Formula & Symmetry & Functional & Result \\
\hline
C11H11IN2O2 & P-1 & r²SCAN+rVV10 & carbon 2p occupation number per atom 2.7; DOS-weighted average of E − E_VBM over occupied C 2p states -5.19 eV; hydrogen 1s occupation number per atom 0.6; DOS-weighted average of E − E_VBM over occupied H 1s states -5.64 eV; oxygen 2p occupation number per atom 4.6; DOS-weighted average of E − E_VBM over occupied O 2p states -3.71 eV \\
La₄O₂S₁₂Ti₅ & Amm2 & r²SCAN & lanthanum 5d occupation number per atom 1.4; DOS-weighted average of E − E_VBM over occupied La 5d states -3.93 eV; lanthanum 4f occupation number per atom 0.2; DOS-weighted average of E − E_VBM over occupied La 4f states -2.96 eV; titanium 3d occupation number per atom 2.4; DOS-weighted average of E − E_VBM over occupied Ti 3d states -2.91 eV \\